First-principles data

Q: What does mBEEF give for a neutral missing Pt atom in Mo2RhPt in Pmm2 (32 atoms per supercell)?
A: The electronic density of states near the Fermi level (within about 0.4 eV) is 0.697 states/eV per atom.

Task: estimate the r2SCAN result for Ta on the Sc site in YScPd in P31m (substituted fraction x = 1/9).
Answer: electronic density of states near the Fermi level (within about 0.4 eV) 0.946 states/eV per atom